When a single Nb adatom on one layer of pseudomorphic Nb on Mo(110) is calculated with r2SCAN+rVV10 (remark: this method missed its lab check on metal adatoms; the added element's arrangement is assumed), the adsorption energy from the free atom (negative if bound) is -5.061 eV.
We ran DFT-PBEsol on a Pt adatom on a pseudomorphic monolayer of Ag on Pt(111) (remark: the same calculation in r2SCAN+rVV10 missed its lab check on metal adatoms; the added element's arrangement is assumed) and found that its adsorption energy from the free atom (negative if bound) is -4.250 eV.
We ran RPBE on a single Mo atom adsorbed on the Co(0001) surface at a biaxial tensile strain of 3% (remark: the same calculation in r2SCAN+rVV10 missed its lab check on metal adatoms; functionals disagree on its spin) and found that its adsorption energy from the free atom (negative if bound) is -3.482 eV.
We ran DFT-PBEsol on a single Cu adatom on one layer of pseudomorphic Rh on Ir(111) (remark: the same calculation in r2SCAN+rVV10 missed its lab check on metal adatoms; the added element's arrangement is assumed) and found that its adsorption energy from the free atom (negative if bound) is -3.443 eV.